{"compound": "protonolysis reaction BBr(OCH3)2(g) + CH3OH(g) → B(OCH3)3(g) + HBr(g)", "method": "ωB97X-D3(BJ)", "r(B–O) for the bond formed in the first product [Å]": 1.37, "Mayer bond index for the B-O bond formed in the first product": 1.31, "net atomic charge of B in the first product by Hirshfeld partitioning [e]": 0.30, "new H–Br bond length in the second product [Å]": 1.42, "H-Br Mayer BO (bond formed, product 2)": 0.99}
{"compound": "intermediate in the aqueous cleavage of the B-O bond of B(OH)2-OSi(OH)3 (a cluster model of borosilicate glass) by F⁻", "system": "1 further explicit water, etchant at 1 mol/L, associative path; at this point: adduct", "method": "B3LYP-D4/C-PCM", "length of the B–O bond to the leaving group [Å]": 1.470, "length of the new B-F bond [Å]": 1.449, "entering group–reaction centre–leaving group bond angle [°]": 107}
{"compound": "third transition state in the aqueous cleavage of the B-O bond of B(OH)2-OSi(OH)3 (a cluster model of borosilicate glass) by HF", "system": "2 further explicit waters, etchant at 1 mol/L, associative path; at this point: B-O breaks", "method": "B3LYP-D4/C-PCM", "length of the B–O bond to the leaving group [Å]": 1.935, "imag. freq. (abs. value) [cm-1]": 207}